{"compound": "monoclinic AuCuO2", "space_group": "P21/m, #11", "method": "BEEF-vdW", "DOS near E_F (about ±0.4 eV) [states/eV per atom]": 0.425}
{"compound": "(010) orthorhombic Ti3ZrN2 surface", "space_group": "Amm2, #38", "system": "slab thickness = 13.9 Å", "method": "LDA", "DOS near E_F (about ±0.2 eV) [states/eV per atom]": 0.714}
{"compound": "hexagonal AuRbTe", "space_group": "P63/mmc, #194", "system": "Ba_Rb, site fraction 1/8", "method": "r2SCAN", "a-axis length [Å]": 4.785, "length of lattice vector c [Å]": 10.12, "mean dopant-site bond length (CN = 12) [Å]": 3.690, "relative change in mean atomic volume [%]": -1.277}
{"compound": "trigonal Ca2H3Br", "space_group": "P-3m1, #164", "system": "V_Ca (q = 0), 54 atoms per supercell", "method": "HSE06", "remark": "doubtful: the cell, or its vacuum, may be too small for this result", "maximum host-atom displacement Δr_max [Å]": 1.141}
{"compound": "(100) tetragonal Co2YSi2 surface", "space_group": "I4/mmm, #139", "system": "slab thickness = 5.7 Å", "method": "PBEsol", "specific surface energy [J m⁻²]": 2.41}
{"compound": "cubic InMn4Nb", "space_group": "F-43m, #216", "system": "V_In (q = 0), 24 atoms per supercell", "method": "HSE06", "DOS near E_F (about ±0.4 eV) [states/eV per atom]": 0.287, "spin polarisation near the Fermi level [%]": 4.97, "total magnetization of the cell [μ_B]": 53.36, "maximum site-projected spin moment [μ_B]": 4.030}
{"compound": "monoclinic Sn2Ag2Au3", "space_group": "C2/m, #12", "method": "PBEsol", "Debye temperature (elastic) [K]": 136.6}
{"compound": "LaYBi", "space_group": "P4/nmm", "method": "r2SCAN+SOC", "DOS near E_F (about ±0.2 eV) [states/eV per atom]": 0.854}